Simulation summary

Within HSE06, as a correction to r²SCAN, the Ra3BaSrO(O2)4 (001) surface in P4/nmm is found to have a HSE06 electron affinity of 1.18 eV. Within HSE06, as a correction to r²SCAN, the ThHf2O6 (21-1) surface in P21/c is found to have a HSE06 electron affinity of 2.12 eV and a HSE06 ionisation potential (IP) of 7.87 eV. the Ra3Mo2O9 (0001) surface in R-3m was studied in HSE06, as a correction to r²SCAN+U (remark: about 1.6 eV more on a face of like energy; the crystal distorts in a learned potential), where its HSE06 electron affinity equals 2.01 eV and its HSE06 ionisation potential (IP) equals 5.31 eV. The (011) surface of Ba3PO2N2H in Pnma was studied in HSE06, as a correction to r²SCAN, where its HSE06 electron affinity equals -0.67 eV and its ionisation energy (IE) of the most stable crystal face calculated with HSE06 equals 3.07 eV. The (001) surface of TlAlS2 in C2/c was studied in HSE06, as a correction to r²SCAN+rVV10, where its HSE06 electron affinity equals 3.56 eV. Within HSE06, as a correction to r²SCAN, the lanthanum lutetium oxide (100) surface in Pnma is found to have a HSE06 electron affinity of 0.11 eV and a HSE06 ionisation potential (IP) of 6.48 eV. Within HSE06, as a correction to r²SCAN, the (001) surface of RbLiO in I41/acd is found to have a HSE06 electron affinity of -1.55 eV and an ionisation energy (IE) of the most stable crystal face calculated with HSE06 of 2.18 eV.